Calculated properties

Compound & System & Functional & Remark & Result \\
\hline
decomposition of adsorbed Al(CH3)3 to adsorbed Al(CH3)2 and CH3 over the rhodium (111) surface with 3.0 preadsorbed CH3 per square nanometer & 1.01 nm² cell & r²SCAN+rVV10//rev-vdW-DF2 & the same calculation in rev-vdW-DF2 missed its lab check on clean surfaces' barriers; the layer rearranges into a higher form than its reference, and a lower one may exist; the search may have missed a lower arrangement of the layer; only an estimate, as no saddle converged; the slab's lower magnetic state isn't used & activation barrier from the adsorbed reactant 0.29 eV; energy of the transition state relative to the gas-phase reactant -2.09 eV; energy of the transition state less that on the clean surface, both relative to the gas 0.55 eV \\
the reaction RuH(PF2)* → Ru(PF2)* + H* on Ru(0001) & - & optB88-vdW//rev-vdW-DF2 & the same calculation in rev-vdW-DF2 missed its lab check & activation barrier from the adsorbed reactant 0.16 eV \\
AlHCl2* dissociation to AlCl2* + H* at the (111) surface of copper & - & rev-vdW-DF2 & this method missed its lab check & activation barrier from the adsorbed reactant 0.04 eV; energy of the transition state relative to the gas-phase reactant -1.40 eV \\
CNH* → CN* + H* on Ni/Si-terminated NiSi(111) & - & rev-vdW-DF2 & this method missed its lab check & activation barrier from the adsorbed reactant 1.16 eV \\
CHCC(C)CHCHC* dissociation to CCHCHC(C)CC* + H* at the (211) surface of iridium & - & RPBE//rev-vdW-DF2 & - & activation barrier from the adsorbed reactant 0.99 eV \\
SiH2I* dissociation to SiH2* + I* at the (321) surface of molybdenum & - & RPBE//rev-vdW-DF2 & the saddle is mainly another motion than the bond's breaking & activation barrier from the adsorbed reactant 0.27 eV \\
elementary step C2* → 2C* on CoSi(100) terminated by both Co and Si & - & optB88-vdW//rev-vdW-DF2 & the same calculation in rev-vdW-DF2 missed its lab check; the surface itself rearranges & activation barrier from the adsorbed reactant 2.10 eV \\
reaction CH2CCH* → CH2C* + CH* on Si/Ti-terminated C54-TiSi2(131) (axes a < b < c) & - & RPBE//rev-vdW-DF2 & a much lower path may exist & activation barrier from the adsorbed reactant 1.05 eV \\